Computed values

Formula & Space group & Method & Heat of formation [eV/atom] \\
\hline
Sr6P3N & R-3 & r²SCAN+rVV10 & -1.12 \\